Calculated properties

amorphous InGaZnO4 of low density (5.24 g/cm³), O atom (bonded to 1 In, 1 Ga and 1 Zn; 3.12 Å from the defect) at interstitial H (charge -1; as H on metal; nearest metals Ga at 1.6 Å, Ga at 2.5 Å, In at 2.7 Å, Ga at 3.2 Å and Ga at 3.8 Å); HSE06 on r2SCAN geometries (remark: such values missed their lab check; a learned potential made the glass; usually not the lowest form at this charge); quadrupole coupling C_Q of ¹⁷O: 4.67 MHz